First-principles data

When a platinum–bismuth defect pair (Pt(Si)–Bi(Si)) in silicon (charge 0, spin 1/2, about Cs symmetry, nucleus: Pt with 3 Si at 2.31 to 2.33 Å and 1 Bi at 2.65 Å, part of the defect and with the most spin) is calculated with HSE06 (remark: transition-metal guests' couplings missed their lab check; the ground state is unsure; much of the isotropic part may be the PAW potential's error; the orbital term is left out, and may be large), the ¹⁹⁵Pt principal hyperfine coupling constant (smallest in magnitude) is 1775 MHz, the ¹⁹⁵Pt hyperfine A-tensor eigenvalue of intermediate magnitude is 1863 MHz, the principal component of A(¹⁹⁵Pt) with the largest absolute value is 2238 MHz and the ¹⁹⁵Pt isotropic hyperfine coupling, core-polarization part is -264 MHz.